First-principles data

In2AlGa3As6 (indium aluminum gallium arsenide) (space group P1, no. 1) (lattice parameters set to In2AlGa3P6 values) was studied in optB88-vdW, where its computed energy gap equals 0.94 eV.

Within GGA-PBEsol, the Pd-Cu-Au-In compound Pd3CuAu2In6 (space group R-3, no. 148) is found to have a lowest q = 0 optical phonon frequency ν_opt (minus sign if imaginary) of 41.55 cm⁻¹.

Na2CdSiSe4 (space group I-4, no. 82) was studied in GGA-PBEsol, where its E_f equals -0.75 eV/atom.

InGaAl2N4 (indium gallium aluminum nitride) (space group Amm2, no. 38) was studied in r²SCAN, where its V/N equals 11.9 Å^3/atom.

Al5P2AsN2 (space group I-4m2, no. 119) was studied in PET-MAD-S 1.6 (machine-learned potential), where its c44 equals 78.74 GPa, its Hill-averaged Poisson ratio equals 0.273, its empirical Vickers hardness estimate equals 9.608 GPa, its polycrystalline longitudinal elastic wave velocity vl equals 8.106 km s⁻¹, its polycrystalline shear wave velocity equals 4.532 km s⁻¹ and its θD^el equals 595.2 K.

the Ta-W-Ru compound TaW2Ru (space group F-43m, no. 216) was studied in PET-OMat-S (machine-learned potential), where its V/N equals 16.1 Å^3/atom.

Within PET-OMat-S (machine-learned potential), MoZr2C3 (molybdenum zirconium carbide) (space group P3m1, no. 156) (remark: without LO-TO splitting) is found to have a top zone-centre optical mode of 640 cm⁻¹.

HfSn3SSe7 (space group P3m1, no. 156) was studied in rVV10, where its E_f equals -0.56 eV/atom.

Within HSE12, CsMgSb (cesium magnesium antimonide) (space group P4/nmm, no. 129) is found to have a computed energy gap of 1.53 eV.

the Zr-Ir-Zn compound ZrIr2Zn (space group Fm-3m, no. 225) was studied in r²SCAN (remark: doubtful), where its total EPC strength λ equals 0.041 and its 300 K electron mean free path equals 67.91 nm.

La4Si3GeO14 (space group Pm, no. 6) was studied in MACE-MPA-0 (machine-learned potential), where its Hill-averaged shear modulus GH equals 40.60 GPa, its modulus of elasticity (Hill average) equals 105.4 GPa, its Hill-averaged Poisson ratio equals 0.298, its polycrystalline longitudinal elastic wave velocity vl equals 5.543 km s⁻¹, its polycrystalline shear wave velocity equals 2.971 km s⁻¹ and its θD^el equals 397.3 K.

Within revTPSS, Ir2Si3 (space group P-3m1) is found to have a V/N of 14.4 Å^3/atom.